Simulation summary

According to DFT-r2SCAN, orthorhombic Ir4Cu2B3 (#38) has a wavelength of the dip in R(λ) of 620 nm and a reflectance at the dip of 46 %. According to DFT-r2SCAN, orthorhombic SrGd2O4 (#62) has an effective mass of electrons along the crystallographic b axis of 0.68 m_0, an electron mass parallel to the c-axis of 1.3 m_0 and an electron effective mass along [100] of 1.6 m_0. According to r2SCAN+rVV10, cubic Sr3AuN (#221) has a 450 nm reflectance of 21 %, a 550 nm reflectance of 18 %, a 633 nm reflectance of 22 % and a 650 nm reflectance of 21 %. According to DFT-r2SCAN, Fe2Si (P4/mmm) has a total magnetic moment per atom of 0.00 μB/atom. At the r2SCAN shifted to the HSE06 gap level, tetragonal Li2SiF6 (#136) shows a direct optical absorption onset E_onset at 1 μm⁻¹ of 11.38 eV, a calculated blueshift of the absorption onset from the bandgap of 0.56 eV, a direct optical absorption onset E_onset at 10 μm⁻¹ of 11.82 eV, an α at 589 nm (direct transitions only) of 0.00 per μm and an ideal solar cell efficiency for a 0.5 μm thick absorber with direct absorption only of 0.0 %. At the DFT-r2SCAN level, Cd2BeO3 (Cmc21) shows an average Bader volume of Cd of 15.5 Å3, an average Bader volume of Be of 1.4 Å3 and an average Bader volume of O of 13.3 Å3. At the DFT-r2SCAN level, orthorhombic La5Y2In (#42) shows an ε1 at 633 nm of -10 and an Im(ε) at 633 nm of 23. At the DFT-r2SCAN level, orthorhombic La2Ag4Al5 (#69) shows an unscreened Drude ħω_p of 3.19 eV, a lowest unscreened intraband plasma energy over electric-field directions of 2.61 eV, a position of the lowest plasmon resonance of 12.24 eV, a plasmonic figure of merit −ε′/ε″ at 633 nm of 0.08, an absorptance averaged over the solar spectrum in the opaque limit of 41 % and a luminous transmittance of a 10 nm thick film of 20 %. At the DFT-r2SCAN level, rhombohedral Ag6ZnIn (#148) shows a 450 nm reflectance of 78 %, a 550 nm reflectance of 77 %, a 633 nm reflectance of 80 % and a 650 nm reflectance of 81 %. According to DFT-r2SCAN, tetragonal Zr4InSn (#124) has a compression modulus of 104 GPa. At the DFT-r2SCAN level, hexagonal LuFe6Sn6 (#191) shows a total magnetic moment per atom of 0.00 μB/atom. According to DFT-HSE06, orthorhombic TlMnScTe3 (#63) has a calculated band gap of 1.66 eV. According to DFT-r2SCAN, monoclinic NbAuGa (#11) has an average Nb Bader charge of 0.64 e, an average Au Bader charge of -0.57 e and an average Ga Bader charge of -0.07 e. At the DFT-r2SCAN level, orthorhombic Y6Ru5Cu (#71) shows a L* value of 74, a color coordinate a* of 3, a b* (CIELAB color) of 8 and a CIELAB chroma C* of 9. According to DFT-r2SCAN, LaZn2Al (Amm2) has a σ_abs/V for a small spherical nanoparticle in water at λ = 400–700 nm of 12 μm²/μm³ and a σ_abs/V for a small spherical nanoparticle in water at λ = 700–1350 nm of 3.7 μm²/μm³. According to DFT-HSE06, BaTh2S5 (P21/c) has a calculated Eg^dir of 2.58 eV, a calculated E_gap with SO coupling of 2.52 eV and a calculated minimum direct band gap with spin-orbit coupling of 2.52 eV. At the DFT-r2SCAN level, monoclinic Ca3Ag7Ga4 (#12) shows an ε1 at 633 nm of -14 and an Im(ε) at 633 nm of 16. At the r2SCAN+rVV10 level, Rb2Cu2NpTe4 (C2/m) shows a hole mass along the b-axis of 0.34 m_0 and a hole effective mass along the a axis of 7.4 m_0. At the DFT-r2SCAN level, tetragonal Y2Ni3ZnSi4 (#115) shows a L* value of 73, a color coordinate a* of -1, a b* (CIELAB color) of 0.00 and a CIELAB chroma C* of 1. At the DFT-r2SCAN level, hexagonal Ti3N (#182) shows a compression modulus of 169 GPa. According to DFT-r2SCAN, Na4Y3TiS8 (R-3m) has an electron eff. mass (ab plane) of 3.2 m_0 and an electron mass parallel to the c-axis of 2.8 m_0. At the r2SCAN+rVV10 level, triclinic C16H28CoN2O8 (#2) shows a 300 K effective density of valence-band states NV of 4.7e+20 per cm³, a ΔE to next VB (same spin) of 1.21 eV and an energy separation between the spin-up and spin-down valence-band maxima of 0.17 eV. At the DFT-r2SCAN level, In2Sn (I4/mmm) shows a Drude plasma frequency of 9.21 eV, a root mean square (RMS) electron velocity on the Fermi surface of 13.8 ×10⁵ m/s, an electrical resistivity times electron MFP of 8.37 ×10⁻¹⁶ Ω m², a minimum unscreened plasma frequency of 8.88 eV, a largest principal plasma frequency of 9.37 eV and a ρλ along the most favorable axis of 8.09 ×10⁻¹⁶ Ω m². According to DFT-r2SCAN, shandite-type Co3Sn2S2 has a 450 nm reflectance of 43 %, a 550 nm reflectance of 42 %, a 633 nm reflectance of 43 % and a 650 nm reflectance of 43 %. According to DFT-r2SCAN, orthorhombic YPt4 (#74) has a width of the hyperbolic frequency range of 0.00 eV and an average interband ε₂ between 800 and 2500 nm of 45. At the DFT-r2SCAN level, tetragonal CaY4Pd5 (#123) shows a σ_abs/V for a small spherical nanoparticle in water at λ = 400–700 nm of 35 μm²/μm³ and a σ_abs/V for a small spherical nanoparticle in water at λ = 700–1350 nm of 7.1 μm²/μm³. At the DFT-r2SCAN level, Ti2NiP5 (Pnma) shows a modulus of elasticity in shear of 102 GPa, a Young's modulus of 247 GPa, a Poisson's coefficient ν of 0.21, a ρ of 4.48 g/cm3, a bulk modulus under hydrostatic loading of 144 GPa and an AU of 0.07. According to DFT-r2SCAN, Sc4AuZn3 (P4/mmm) has a 3d-projected local density of states at the Fermi level per eV per scandium atom of 0.80, a 5d-projected local density of states at the Fermi level per eV per gold atom of 0.084 and a 3d-projected local density of states at the Fermi level per eV per zinc atom of 0.012. At the DFT-r2SCAN level, orthorhombic Cu3Sn (#63) shows a shortest Cu–Cu distance of 2.55 Å and a distance between the nearest copper and tin atoms of 2.70 Å. According to DFT-r2SCAN, tetragonal Ni2Au2In (#127) has a per-atom electron population of the occupied In(5p) states of 2.3 and an occupied In 5p band center relative to the Fermi level of -3.97 eV. According to DFT-r2SCAN, orthorhombic Ba3Pb2(BO3)3Cl (#20) has a lead electric field gradient (Vzz) of -20.7 ×10²¹ V/m², an asymmetry parameter of the electric field gradient at Pb of 0.60, a chlorine electric field gradient (Vzz) of -0.81 ×10²¹ V/m², an asymmetry parameter of the electric field gradient at Cl of 0.78, a modulus of the chlorine nuclear quadrupole coupling e²Qq/h of 1.59 MHz and a max. NQR freq. (Cl) of 0.873 MHz. At the DFT-r2SCAN level, tetragonal Ti2WZn (#123) shows an average volume per atom of 15.5 Å3/atom.